Simulation summary

Crystal  Space group  System  Functional  Remark  Result
gaseous Zn2(C5Me5)2 in the saturated vapor over solid Zn2(C5Me5)2  -  molecular crystal, space group P-1, Z = 2 in the primitive cell  r2SCAN-D4//rev-vdW-DF2  the same calculation in rev-vdW-DF2 missed its lab check on differences between like compounds; melting and decomposition are ignored; this method overstates metal-organics' vapor pressures, on average over tenfold; a very soft mode may overstate the entropy and pressure  equilibrium mole fraction at the temperature corresponding to a vapor pressure of 1 mmHg 1
dissociation of adsorbed AlH3Cl into adsorbed AlH3 and Cl on the Al/Sc-terminated Al3Sc(111) surface  -  -  RPBE//rev-vdW-DF2  -  reaction barrier measured from the adsorbed reactant 0.34 eV
Ge  Fd-3m  ordered alloy with Mg on 1 of 16 Ge sites, neutral Ge15Mg cell of symmetry F-43m, in shear on (111) along [11-2], other stresses relaxed  DFT-r2SCAN  -  strain along the plane normal under 1.4% shear 0.0 %; strain along the plane normal under 3.5% shear 0.0 %; strain along the plane normal under 7% shear 0.0 %; strain along the plane normal under 10.5% shear 0.0 %; strain along the plane normal under 14% shear 0.0 %; strain along the plane normal under 17.5% shear 0.0 %
Rh_6 on clean Ta-terminated θ-TaN(0001)  -  most stable configuration found, no reaction with the surface  r2SCAN+rVV10  this method missed its lab check; a larger cell may hold a lower, longer shape; the program warned about an electronic state; the slab's magnetism may be an artefact  energy gain per atom on clustering of isolated adatoms (positive if clustering is favourable) -0.05 eV; energy to remove one atom from the cluster as an isolated adatom -0.13 eV; energy per atom relative to the bulk metal -0.91 eV; E_bind per atom, free-atom reference (positive = stable) 6.70 eV; fragmentation energy into adsorbed clusters of 4 and 2 atoms 0.01 eV; fragmentation energy into adsorbed clusters of 3 and 3 atoms -0.07 eV
diamond cubic Si  Fd-3m  interstitial Fe next to interstitial H, charge 0, spin 3/2, about Cs symmetry, nucleus: Si with 1 H at 1.58 Å, 3 Si at 2.32 to 2.39 Å and 1 Fe at 2.39 Å, 2.39 Å from the atom with the most spin  PBEsol on HSE06 geometries  the isotropic part lacks core polarization  ²⁹Si Fermi contact term -6.10 MHz; anisotropic part b of the silicon-29 hyperfine interaction (where A∥ = a + 2b) -2.10 MHz
adsorbed Al(N(CH3)2)3F on the Al–Ir-terminated (110) surface of IrAl  -  -  r2SCAN+rVV10//rev-vdW-DF2  the same calculation in rev-vdW-DF2 missed its lab check  E_form (ref. Al(s), CH4(g), NH3(g), HF(g), H2(g)) 1.25 eV
V_O defect in the interface region of Si4O5N2 on Si(001)  -  0.3 Å into the amorphous Si4O5N2 from interface 1, total charge 0, reaction: Si-Si + HCl → Si-Cl + H-Si  RPBE  one path at one site in one model; not checked against measurements  ΔEIS vs. neutral site + HCl(g) 0.36 eV; energy of the transition state with respect to the neutral site plus free HCl 2.29 eV; relative energy of the final state (zero: separated neutral site and HCl gas molecule) 0.84 eV
dehydrated a-SiO2 surface carrying free OH groups (1.4 per nm²) alongside strained, exposed Si atoms  -  C atom (bonded to 2 O and C) of intact adsorbed tBuCOOH, areal coverage of 0.69 per square nanometer  HSE06 ΔSCF on r2SCAN+rVV10 geometries  its lab check passed, but had no case like this; one small patch, and a learned potential made the glass; the surface is metastable, as it has a lower form; at best metastable, as a reacted form is lower; less sure, as electrons probably drifted into a level that the hole pulls down  carbon 1s ionisation energy referred to the adsorbate-free surface's vacuum level after calibration against a single measured line 296.05 eV
gas-phase abstraction pathway from Ga(C2H5)3 + OH to Ga(C2H4)(C2H5)2 + H2O  -  -  ωB97M-V//ωB97X-D3(BJ)  this method missed its lab check on activation energies  ΔH‡(298 K) relative to separated reactants on the doublet surface -117.4 kJ/mol
system of two uncharged Br atoms in free space  -  lowest-energy state found, classical scattering from the repulsive branch, as a function of c.m. collision energy  scalar-relativistic ωB97M-V  not checked against measurements  MTCS at 100 eV 4.50 Å²; MTCS at 300 eV 2.74 Å²; MTCS at 1000 eV 1.46 Å²; MTCS at 3000 eV 0.763 Å²
reaction RuH* → Ru* + H* on Ru/Si-terminated CsCl-type RuSi(110)  -  -  r2SCAN+rVV10//rev-vdW-DF2  this method puts whole depositions too far uphill  ΔE_rxn (species adsorbed separately) 0.07 eV
the aqueous cleavage of the Si-N bond of SiH(OH)2-NHSiH3 (a cluster model of silicon nitride) by HF2⁻  -  3 further explicit waters, etchant at 1 mol/L, an alternative to the lowest path found, associative path  ωB97M-V/SMD//B3LYP-D4  this method missed its lab check; ωB97M-V's Si-N barriers are far below those from measured etch rates  free energy of activation ΔG_act (25 °C, max. rise from reactants or any prior minimum) 63.2 kJ/mol
wurtzite AlN with Be on 25% of the cation sites and Sn on 25% of the cation sites  -  stress-free, one quasi-random Al24Be12Sn12N48 cell  DFT-PBEsol  -  static dielectric constant perpendicular to c at fixed strain 11.16; static dielectric constant along c at fixed strain 12.95
HZO (HfZrO4)  P21, no. 4  P-for-O substitution (P(O)), ordered alloy, Wyckoff position 2a, neighbors: 2 Zr + 1 Hf + 1 O, mean distance 2.21 Å, optimal growth conditions for incorporation on this site, element-referenced chemical potentials P: 0 eV, O: -3.99 eV  r2SCAN with HSE06 band edges  an unsure finite-size correction; not checked against measurements  formation energy at the VBM for charge state +5 -9.24 eV; formation energy at the VBM for charge state +4 -6.08 eV
molybdenum phosphide (MoP)  P-6m2, no. 187  suspended (10-10)-oriented film, 0.84 nm in thickness,, [0001] transport at 300 K, asymmetrically terminated film of 6 atomic planes, P-terminated top side decorated with ordered F adatoms at an areal density of 9.7 nm⁻²  PBEsol on rescaled r2SCAN geometries  not checked against measurements  width-normalised ballistic conductance for a chemical potential shift of -0.2 eV 7.82 G₀/nm; width-normalised ballistic conductance for a chemical potential shift of -0.1 eV 8.20 G₀/nm; width-normalised ballistic conductance for a chemical potential shift of +0.1 eV 7.65 G₀/nm; width-normalised ballistic conductance for a chemical potential shift of +0.2 eV 6.05 G₀/nm
gas-phase reaction Ni(dmap)2 → NiH(dmap) + CH3N(CH3)CH2C(CH3)O  -  dmap: 1-dimethylamino-2-propoxide  r2SCAN-D4//PBE0-D3(BJ)  not checked against measurements; a ground state's spin is unsure  reaction enthalpy at 298 K 238.8 kJ/mol
amorphous AlOF (a-AlOF)  -  reaction Al* + F* + Zn(C2H5)2(g) → Al(C2H5)* + ZnF(C2H5)(g) at a top Al atom (originally bonded to 4 F and 2 O), rebuilt surface structure, A_cell = 1.39 nm²  RPBE//r2SCAN+rVV10  not checked against measurements; one site of one small amorphous model  ΔE of ligand uptake 1.23 eV
am-InGaZnO4  -  O atom (bonded to 2 In and 1 Ga; 3.13 Å from the defect) at an O vacancy holding two H (charge +2; as one H on metal and a hydroxyl; the missing O was bonded to 2 Ga and 1 Zn; nearest metals Ga at 2.0 Å, Zn at 2.1 Å, Ga at 2.5 Å, Ga at 3.1 Å and In at 3.4 Å)  HSE06 on r2SCAN geometries  such values missed their lab check; a learned potential made the glass  C_Q (e²qQ/h) of ¹⁷O 5.87 MHz
BN  F-43m  interstitial O, neutral, 1e20 defects/cm³  PBEsol (partly with r2SCAN force constants) + T-matrix and Boltzmann transport  the same calculation in r2SCAN missed its lab check; from a small supercell, whose images affect the defect strongly  avg. phonon-defect scattering rate (ΔIFC only, f = 3 THz) 0.36 ns⁻¹; avg. phonon-defect scattering rate (ΔIFC only, f = 4 THz) 1.5 ns⁻¹; avg. phonon-defect scattering rate (ΔIFC only, f = 6 THz) 38 ns⁻¹; avg. phonon-defect scattering rate (ΔIFC only, f = 8 THz) 97 ns⁻¹; avg. phonon-defect scattering rate (ΔIFC only, f = 12 THz) 42 ns⁻¹; avg. phonon-defect scattering rate (ΔIFC only, f = 16 THz) 64 ns⁻¹
amorphous multicomponent oxide with In, Ga and Zn cations in a mole ratio of 1:4:1  -  Ga atom (bonded to 4 O; 3.39 Å from the defect) at interstitial H (charge -1; as H on metal; nearest metals Zn at 1.6 Å, Ga at 1.8 Å, Ga at 2.7 Å, Ga at 3.4 Å and Ga at 3.4 Å)  HSE06 on r2SCAN geometries  such values missed their lab check; a learned potential made the glass; usually not the lowest form at this charge  quadrupole interaction constant C_Q of the ⁷¹Ga nucleus 11.7 MHz
a single Ni adatom on bare AlN(10-10)  -  -  DFT-PBEsol  the same calculation in r2SCAN+rVV10 missed its lab check on barriers; functionals disagree on its spin  surface migration energy by the hopping mechanism, easiest direction 0.197 eV; hopping diffusion barrier along the second easiest direction 1.541 eV
HCl(a) → Cl(a) + H(a) step on a tetragonal MoSi2(112) slab with Si termination and a pre-existing O adlayer of 14.5 atoms per nm²  -  simulation cell of 1.24 nm² in the surface plane  harmonic transition-state theory on rev-vdW-DF2  this method missed its lab check on clean surfaces' barriers; the layer has a lower arrangement that the search missed; the surface itself rearranges; the layer rearranges into a higher form than its reference, and a lower one may exist; may include a further rebuilding of the surface  log10 of the reactive sticking probability at 300 °C, assuming no blocking by the layer -5.2
Mn segregant at the coincidence interface between Ir(111) and β-Si3N4(0001)  -  one impurity atom per 1.60 nm², near-coincidence match of 25:3 surface cells, in-plane rotation 30°, misfit accommodated by straining Si3N4 3.2% and 3.2%  DFT-PBEsol  the same calculation in r2SCAN missed its lab check; an idealized interface, with no sites tried inside the Si3N4  change in ideal work of separation per segregant atom, Rice-Wang thermodynamic model, segregant on the Ir fracture surface (negative if embrittling) -0.03 eV
SiBr2N(CH3)2* decomposition to N(CH3)2* and SiBr2* over the Si-terminated (210) facet of TiSi (lattice parameters ordered b < c < a)  -  -  rev-vdW-DF2  this method missed its lab check  reaction barrier measured from the adsorbed reactant 0.76 eV